DFT results

Mo₆InSe₄S₄ (P1, triclinic) by r²SCAN -> EFG Vzz (In) -10.2 ×10²¹ V/m², asymmetry parameter of the electric field gradient at In 0.15, magnitude of e²qQ/h at the In site 190 MHz, highest pure quadrupole resonance frequency of indium 31.6 MHz
Li2CaNpF8 (C2) by r²SCAN+U -> EFG Vzz (Ca) -0.97 ×10²¹ V/m², asymmetry parameter of the electric field gradient at Ca 0.38, magnitude of e²qQ/h at the Ca site 0.958 MHz, highest pure quadrupole resonance frequency of calcium 0.202 MHz